{"formula": "Sc2Se3", "sg": "Fddd", "xc": "r²SCAN", "calculated bandgap [eV]": 0.98, "experiment": "band gap = 2.13 eV"}
{"formula": "(1 1 2)-oriented Ga3CuMg3 surface", "sg": "Imm2", "xc": "RPBE", "E_ads(H) from RPBE [eV]": -0.05}
{"formula": "(1 0 1)-oriented CuNb4Si surface", "sg": "P4/mcc", "xc": "r²SCAN", "work function [eV]": 4.03}
{"formula": "RhCu8Sr7O16", "sg": "I4/mmm", "xc": "r2SCAN+U", "V/N [Å³/atom]": 12.9}
{"formula": "SrSb2", "sg": "C2/m", "xc": "r²SCAN", "formation energy from the elements [eV atom⁻¹]": -0.71}
{"formula": "MoAl7Gd8O24", "sg": "P-1", "xc": "r²SCAN", "formation energy from the elements [eV atom⁻¹]": -3.46}
{"formula": "(1 1 0)-oriented Al2Mn3Th surface", "sg": "Cmmm", "xc": "r²SCAN", "remark": "on the Mn side of (110), next to Al and Mn", "N2 dissociation barrier relative to the adsorbed molecule at the r2SCAN level [eV]": 0.83, "dissociative adsorption barrier of gas-phase N2 (r2SCAN) [eV]": 0.33, "r2SCAN transition-state energy for N2 dissociation [eV]": 0.334}
{"formula": "TiPbO4", "sg": "I41md", "case": "carriers: electrons", "xc": "HSE06 with spin-orbit coupling where it matters, at 300 K", "electron density-of-states effective mass (HSE06) [mₑ]": 0.40}
{"formula": "CaZnGe", "sg": "P63/mmc", "xc": "r²SCAN", "formation energy from the elements [eV atom⁻¹]": -0.60}
{"formula": "Ca3Ga3TaSi2O14", "sg": "P321", "xc": "HSE06 (on a learned potential's structures, which DFT didn't relax again where its forces were small, with any size correction from that potential's own relaxations, and in HSE06's lattice)", "HSE06-calculated migration energy Em for 3D diffusion of H_i [eV]": 1.082}
{"formula": "ScY2N3", "sg": "C2/m", "xc": "HSE", "formation energy from the elements [eV atom⁻¹]": -1.84}
{"formula": "Bi3Sr5O", "sg": "Pnma", "xc": "r²SCAN", "bulk modulus B [GPa]": 33}
{"formula": "(3 3 2)-oriented tetragonal Mo2B surface", "sg": "I4/mcm", "xc": "r²SCAN", "work function [eV]": 4.50}
{"formula": "Ga3Sc9O2", "sg": "P-3m1", "xc": "r²SCAN", "modulus of rigidity (G) [GPa]": 59, "Young's modulus [GPa]": 146}
{"formula": "Ga3Hf5", "sg": "P63/mcm", "xc": "r²SCAN", "remark": "the magnetic order is undecided", "maximum magnetic moment on an individual atom [μ_B]": 0.14, "magnetisation μ0M [T]": 0.05, "Fermi-level spin polarization magnitude [%]": 1, "energetic preference for ferromagnetism over the lowest-lying alternative ordering [meV per magnetic atom]": 2}
{"formula": "calcite-type InBO3", "sg": "R-3c", "case": "vanadium-on-indium substitution", "xc": "the study of a defect (r2SCAN, against HSE06's band edges)", "defect formation energy (DFE) with EF at the center of the band gap, under defect-favoring growth conditions [eV]": 0.22}
{"formula": "(1 0 1)-oriented V2CuO6 surface", "sg": "P-1", "xc": "r²SCAN", "valence band maximum below the vacuum level [eV]": 7.41}
{"formula": "Y3CuO", "sg": "Cmcm", "xc": "r²SCAN", "surface energy for the energetically favored orientation and termination [J m⁻²]": 1.00, "electron work function for the energetically most favorable surface orientation and termination [eV]": 3.12}
{"formula": "trigonal SrGe2", "xc": "r²SCAN", "modulus of rigidity (G) [GPa]": 33, "Young's modulus [GPa]": 81}
{"formula": "Ga3SiCN3", "sg": "Pm", "xc": "the study of doping limits (r2SCAN, against HSE06's band edges)", "n-type doping limit below the conduction band minimum [eV]": 0.93, "p-type pinning level E_pin − E_VBM [eV]": 2.14}
{"formula": "Ga2SrAs2", "sg": "P2/m", "xc": "r²SCAN", "magnetic moment [μB/atom]": 0.00}
{"formula": "Bi4Te3Se3", "sg": "R3m", "case": "(0001) surface", "xc": "HSE06, as a correction to r2SCAN+rVV10", "remark": "from the mean of two unlike faces", "ionisation energy calculated with HSE06 [eV]": 4.93, "depth of the HSE06 conduction band edge below the vacuum level at the most stable surface [eV]": 4.54}
{"formula": "Al4Mn13Sb2Si2O28", "sg": "C2/m", "xc": "r2SCAN+U", "modulus of rigidity (G) [GPa]": 55, "Young's modulus [GPa]": 147}
{"formula": "(1 1 0)-oriented ZrHfN surface", "sg": "Pmn21", "xc": "r²SCAN", "surface formation energy [J m⁻²]": 2.56}
{"formula": "La24MgAl7O48", "sg": "Cm", "xc": "HSE", "remark": "the magnetic order is undecided", "magnetic moment [μB/atom]": 0.01}
{"formula": "PdZn7Y16S32", "sg": "P-43m", "xc": "r2SCANh", "calculated bandgap [eV]": 0.83}
{"formula": "Ba2ZnSb2", "sg": "Ibam", "case": "temperature: 300, doping: 20", "xc": "r²SCAN", "calculated CBM − VBM energy difference with spin-orbit interaction (negative for overlap) [eV]": 0.40}
{"formula": "Cs2NaMoCl6 double perovskite", "sg": "Fm-3m", "case": "(100) surface", "xc": "r2SCAN+U+rVV10", "surface formation energy [J m⁻²]": 0.37}
{"formula": "InTcZr2", "sg": "Fm-3m", "xc": "r²SCAN", "bulk modulus B [GPa]": 142}
{"formula": "Al2Zn3Ag4", "sg": "P-1", "xc": "r2SCAN+rVV10", "V/N [Å³/atom]": 15.5}
{"formula": "1T-Sc2CCl2", "sg": "P-3m1", "xc": "r2SCAN+rVV10", "V/N [Å³/atom]": 18.0}
{"formula": "Ga2Ca3N4", "sg": "C2/c", "xc": "HSE", "calculated lowest direct bandgap [eV]": 3.17}